Within r2SCAN+rVV10, a surface Ta atom (bonded to 5 N, and to Ge of the adsorbate; 0.6 Å below the adsorbate-free surface's top heavy atom) beside reacted GeCl4 (split into Cl2Ge (on Ta) and 2 × Cl (on Ta)) on distorted, bare (100) slab of cubic TaN (0.65 nm⁻² coverage) (remark: the thin slab distorts; the surface is metastable, as it has a lower form; other products may be lower) is found to have a shortest bond length Ta-N of 2.18 Å, a longest bond length Ta-N of 2.30 Å and a bond length Ta-Ge (to the adsorbate) of 2.74 Å. Within r2SCAN+rVV10, a Ta atom (in C12H29N3Ta; bonded to 3 N, and to N of the surface) of the adsorbed product of the step N-H* + Ta(NtBu)(NEt2)3 → N-Ta(NtBu)(NEt2)2* + HNEt2 on (0001) surface of β-Si<sub>3</sub>N<sub>4</sub> with NH<sub>2</sub> and NH coverages of 6.0 and 6.0 nm⁻² (0.67 nm⁻² coverage) (remark: the product may have lower forms) is found to have a shortest bond length Ta-N of 1.80 Å, a longest bond length Ta-N of 1.99 Å, a bond length Ta-N (to the surface) of 2.02 Å and a height above the adsorbate-free surface's top heavy atom of 2.0 Å.